According to PBE, Mo(001) surface [Im-3m, #229] (6.3 Å thick film) has an electronic density of states near the Fermi level (within about 0.2 eV) of 1.318 states/eV per atom.
At the PW91 level, W(110) surface [Im-3m, #229] (4.5 Å thick film) shows an electronic density of states near the Fermi level (within about 0.2 eV) of 0.947 states/eV per atom.
According to MACE-MPA-0 (machine-learned potential), neutral tungsten on the niobium site in WNbS2Te2 [P3m1, #156] (24-atom simulation cell, with respect to the elemental phases) (remark: doubtful: it includes the strain energy of another functional's geometry) has a defect formation energy of 0.91 eV.
At the revPBE level, YCo3Ni2 [Cmmm] shows a magnetic moment of 0.82 Bohr magnetons per atom.
According to PBE+D3(BJ), bismuth replacing selenium in 2H-WSe2 (1/16 substitution) has an energy of substitution of 2.42 eV.
According to PBE, a neutral tellurium vacancy (site 2 of 3) in a sheet of ordered BiSbS1.5Te1.5 (20-atom host supercell) (remark: doubtful) has a total spin moment per cell of 0.221 μB and a largest on-site spin moment of 0.036 μB.
At the PBEsol level, Ge2BiSbTe5(010) surface [Cm, #8] (12.1 Å thick film) shows a conduction band minimum below the vacuum level of 4.10 eV.
According to PBEsol, ordered Cd0.8Hg0.2Se [Imm2, #44] has a heat of formation of -0.49 eV per atom.